Computed values

Li2SnTe4Zn [I-42m] was studied in PET-OMat-S (machine-learned potential), where its G_H equals 11.50 GPa, its VRH-averaged elastic modulus E equals 30.09 GPa, its C11 equals 37.91 GPa, its C12 equals 25.94 GPa, its C13 equals 17.87 GPa and its C33 equals 37.07 GPa.
Within SevenNet-0 (machine-learned potential), Ag2PbTe4Zn [I-4] is found to have a C44 of 8.59 GPa, a Poisson's ratio (Voigt–Reuss–Hill average) of 0.429, a longitudinal sound velocity v_l (polycrystalline) of 2.615 km s⁻¹, a S-wave velocity of the polycrystalline material of 0.921 km s⁻¹ and a Debye temperature Θ_D from the average sound velocity of 95.51 K.
Within PET-OMAD-S (machine-learned potential), ordered Sn0.25Si0.25Ge0.5 [Pm] is found to have an ω_max(Γ) of the simulation cell of 370.3 1/cm and an excess enthalpy over a mechanical mixture of R3m SnGe3 and R3m SnSi3 of 2.671 meV per atom.
PdSnZr [P63/mmc] was studied in hybrid DFT (HSE06), where its average DOS within approximately ±0.2 eV of the Fermi level equals 0.471 states/eV per atom.
ordered Al0.75Ga0.25P [Amm2] was studied in DFT-PBEsol, where its mean electronic dielectric constant ε_∞ equals 8.565 and its long-wavelength refractive index n_∞ averaged over polarisation directions equals 2.927.
Within DFT (r2SCAN), ordered Cs0.5Rb0.5LiSe [P4mm] is found to have a mass per unit volume of 3.851 g/cc, an average nearest-neighbor distance of 2.951 Å, a lattice parameter along the a axis of 4.636 Å, a lattice constant c of 7.831 Å and an average nearest-neighbor distance at the 4-coordinate Se site of 2.676 Å.
C5Si4Ti [R3m] was studied in DFT (LDA), where its effective mass of electrons equals 1.03 mₑ.
ordered KCd0.5Zn0.5F3 [Fm-3m] was studied in MS2, where its calculated band gap equals 3.48 eV.